Simulation summary

We ran HSEsol on LiMg<sub>5</sub>RbTe<sub>8</sub>Zn<sub>2</sub> (Cm) and found that its calculated least direct gap is 2.64 eV, its calculated band gap with spin-orbit coupling is 2.38 eV, its density is 3.54 g/cm³ and its energy above competing phases is 72 meV/atom. We ran HSE06 hybrid DFT on AsP<sub>7</sub> (R3) and found that its calculated least direct gap is 1.96 eV and its density is 3.06 g/cm³.